First-principles data

1. Ru substituting for Sc at the coincidence interface of Al3Sc(111) with two sheets of graphene, one solute atom per 0.87 nm², matched at 3:16 surface cells, rotated by 30°, graphene strained by 1.8% and 1.8%: r2SCAN+rVV10 (remark: not checked against measurements; an idealized interface, with no sites tried inside the graphene) free-surface segregation energy from a substitutional site in bulk Al3Sc (negative if bound) (solute on the Al3Sc fracture surface) -1.20 eV
2. Cl substituting for Sc at the metastable form of the coincidence interface of Al3Sc(111) with N-terminated wurtzite AlN(000-1), one solute atom per 1.16 nm², matched at 4:13 surface cells, rotated by 13.9°, AlN strained by 3.2% and 3.2%: r²SCAN (remark: not checked against measurements; an idealized interface, with no sites tried inside the AlN; the clean interface may be only metastable; the conductor would break within itself first; the fracture surfaces are metastable; includes a transfer of charge that parted faces wouldn't have) free-surface segregation energy from a substitutional site in bulk Al3Sc (negative if bound) (solute on the AlN fracture surface) -4.07 eV
3. Ru substituting for Sc at the coincidence interface of Al3Sc(111) with Ti-terminated TiN(111), 1 solute per 0.87 nm², 1:4 surface unit cell match, twist angle 0°, TiN strain -3.4% and -3.4%: r²SCAN (remark: not checked against measurements; an idealized interface, with no sites tried inside the TiN; the conductor would break within itself first) free-surface segregation energy from a substitutional site in bulk Al3Sc (negative if bound) (solute on the Al3Sc fracture surface) -1.27 eV
4. Ru substituting for Sc at the coincidence interface of Al3Sc(111) with Ta-terminated WC-type TaN(0001), 1 solute per 0.87 nm², 1:4 surface unit cell match, twist angle 0°, TaN strain -1.6% and -1.6%: r²SCAN (remark: not checked against measurements; an idealized interface, with no sites tried inside the TaN; the host has moments that may be an artifact; the conductor would break within itself first) free-surface segregation energy from a substitutional site in bulk Al3Sc (negative if bound) (solute on the Al3Sc fracture surface) -1.24 eV